Formula	Symmetry	System	Functional	Remark	Result
CH adlayer on the Mo/Si-terminated (110) surface of tetragonal MoSi2	-	1.25 nm² cell	RPBE//rev-vdW-DF2	not checked against measurements; the surface itself rearranges	E_f per adsorbate at 8.8 nm⁻² (average, referenced to CH4(g) and H2(g)) 1.90 eV
InGaZnO4	P2/m	Pt on Ga's site, with its cations ordered, in its lowest form at each charge	HSE06	the supercell may bias an open shell's anisotropy; not checked against measurements	(+1/0) charge transition level above the VBM at -1.5% hydrostatic volume change 1.328 eV; (+1/0) charge transition level above the VBM at +1.5% hydrostatic volume change 1.366 eV; (+1/0) charge transition level above the VBM at -2% biaxial strain in the (001) plane 1.523 eV; (+1/0) charge transition level above the VBM at +2% biaxial strain in the (001) plane 1.219 eV; Fermi level above EV at which the stable charge state changes between +1 and 0, at -1% strain under uniaxial stress along [100] 1.373 eV; Fermi level above EV at which the stable charge state changes between +1 and 0, at +1% strain under uniaxial stress along [100] 1.326 eV
initially bare Cu(110), after adsorbing 2.8 F per nm²	-	removal of one surface atom as CuF2(g), 0.72 nm² cell	rev-vdW-DF2//r2SCAN+rVV10	not checked against measurements; an upper bound	lowest removal energy found among the sites, with any ligands supplied by the surface 4.08 eV
4H-SiC	-	defect pair of a phosphorus-for-carbon substitution and a carbon self-interstitial (P_C–C_i), 4H polytype, charge -1, C1 symmetry, atom: the defect's C, with 1 C and 3 Si as neighbours	r2SCAN	-	on-site IFC along the stiffest principal axis (rest of the lattice fixed) 59.6 eV/Å²; on-site force constant along the intermediate principal axis (all other atoms fixed) 26.3 eV/Å²; on-site IFC (softest axis, other atoms fixed) 6.87 eV/Å²
CCHCCHC* → CHCCHC* + C* on Rh(111)	-	-	harmonic transition-state theory on rev-vdW-DF2	this method missed its lab check on barriers	base-10 logarithm of the forward reaction rate constant in s⁻¹ at 200 °C 1.5; base-10 logarithm of the forward reaction rate constant in s⁻¹ at 300 °C 3.5; base-10 logarithm of the forward reaction rate constant in s⁻¹ at 400 °C 5.0; log10 kb (s⁻¹ per site, unit coverages) at 300 °C 2.4
α-quartz SiO2	-	interstitial silver (Ag_i), charge 0, spin 1/2, about C2 symmetry, nucleus: O with 2 Si at 1.60 to 1.63 Å, 3.68 Å from the atom with the most spin, mean of 2 alike	HSE06	this charge is never the stable one	¹⁷O isotropic hyperfine coupling constant -10.0 MHz; uniaxial hyperfine constant b of the oxygen-17 nucleus (A∥ = a + 2b) -1.51 MHz; oxygen-17 quadrupole coupling constant (QCC) -5.34 MHz; EFG asymmetry (Vxx − Vyy)/Vzz 0.49; net unpaired spin inside the atomic Voronoi polyhedron 0.011 electrons; PAW-sphere s spin population of the atom 0.001 electrons
MeOH adsorbed on GaN(0001), with OH on three in four of the top Ga atoms and H2O on the rest	-	coverage 0.95 per nm², intact	ωB97M-V//r2SCAN+rVV10	not checked against measurements; the slab has an unscreened polarization field; the surface is metastable, as it has a lower form	adsorption energy (negative if bound) -0.70 eV
nitrogen vacancy near the a-Al2O3/a-Si3N4 interface	-	0.2 Å into the amorphous Si3N4 from interface 2, at a site bonded to 2 Al + 2 Si	TASK	one site in one model; the same calculation in HSE06 missed its lab check	effective correlation energy U_eff at charge state 0 0.49 eV
vacuum-separated HfO2 (001) slab containing 6 cation planes and constructed from the antipolar orthorhombic structure (space group Pbca)	-	indexed on a 10.0 × 5.2 × 5.0 Å cell, with 2 H2O taken up on each face per 52 Å² cell	PBEsol on r2SCAN+rVV10 geometries	not checked against measurements	energy with respect to the bulk monoclinic (P21/c) phase and isolated H2O at 0 K 237.7 meV per cation; ΔE_bulk of the parent phase relative to the m-phase (P21/c) 42.3 meV per cation
gas-phase dissociation SiI(OMe) → Si(OMe) + I	-	-	r2SCAN-D4//ωB97X-D3(BJ)	not checked against measurements	0 K bond dissociation energy 3.17 eV
Sc–N bond cleavage in Sc(OH)2(H2O)-NHSc(OH)2(H2O) (a cluster model of ScN) by HF in aqueous solution	-	3 further explicit waters, etchant at 1 mol/L, a path on which the metal first binds the new group	ωB97M-V/C-PCM//B3LYP-D4	this method missed its lab check; includes the metal's uptake of water; the metal may hold too few waters; forms with a further bridge, which can be much lower, were left out	G(reactant complex) − G(separated reactants) at 25 °C -113.0 kJ mol⁻¹; ΔG_TS1 relative to the sum of the isolated reactants (Sc–F bond making, T = 25 °C) -62.1 kJ mol⁻¹; ΔG(separated reactants → intermediate) at 25 °C, with the bond still intact and a new ligand other than water on the metal -139.3 kJ mol⁻¹; Gibbs energy of the Sc–N cleavage/H-transfer transition state TS2 at 25 °C relative to the reactants at infinite separation -53.3 kJ mol⁻¹; Gibbs energy ΔG of the post-reactive complex relative to the reactants at infinite separation (25 °C) -154.0 kJ mol⁻¹
Si-terminated PtSi(011) with one Pt atom 1.0 Å below the surface replaced by Sn	-	axes b < a < c, Sn relaxes off the site	BEEF-vdW on rescaled rev-vdW-DF2 geometries	the same calculation in rev-vdW-DF2 missed its lab check on pure metals	impurity formation energy E_form for Sn in place of Pt, relative to the elemental solids α-Sn and Pt 1.13 eV
splitting of adsorbed SiH3N(C(CH3)(NCH3))(CH3) into surface-bound SiH3 and N,N'-dimethylacetamidinate fragments on the (0001) face of ruthenium	-	Me-amd: N,N'-dimethylacetamidinate	harmonic transition-state theory on optB88-vdW//rev-vdW-DF2	the same calculation in rev-vdW-DF2 missed its lab check on barriers; it probably has a faster way to split; only an estimate, as no saddle converged; a reactant or product has no intact minimum	log10 kb (s⁻¹ per site, unit coverages) at 300 °C 1.4
B/P co-doped amorphous silica (3 B and 2 P per 14 Si, Si28B6P4O75 supercell)	-	reaction P-O + H2 → P-H + H-O of one molecule with one P-O bond, at one 1.56 Å bond picked for a low transition state, with the attacked P bonded to 4 O, and the leaving O to 1 P and 1 Si at an angle of 152° to the bond	r2SCAN on r2SCAN+rVV10 geometries	barely checked against measurements; the glass is a bond-switching model; other bonds change too; probably about 0.2 eV too low, to judge by coupled cluster on molecules; the highest of 3 saddles; the H passes by way of another atom; a higher saddle may lie on the way	saddle-point energy (isolated molecule + pristine glass taken as zero) 1.75 eV; activation barrier ΔE‡ referenced to the molecule's most stable precursor state at the bond 1.36 eV
amorphous multicomponent oxide with In, Ga and Zn cations in a mole ratio of 1:3:2	-	O atom (bonded to 1 Ga and 2 Zn at 1.81 to 1.94 Å), defect-free, quenched sample 3	r2SCAN with semicore states	such values missed their lab check; a learned potential made the glass	¹⁷O quadrupolar coupling constant C_Q 5.02 MHz
interface between bcc Mo(110) and Os2Al3-structured Ru2Al3(110)	-	listed from the bottom up, matched at 13:3 surface cells, strained by up to 2.3%, each crystal's close-packed rows turned from the last one's by 1°	LAK + Landauer transport	the same calculation in r2SCAN missed its lab check on sharp joins of pure metals; an idealized interface	AR 2.66 fΩ m²; average reflection probability R for electrons incident from the lower Mo side 77.6 %; mean electron reflection probability, upper Ru2Al3 side 53.1 %; ballistic Landauer conductance per unit area 0.2457 ×10¹⁵ S/m²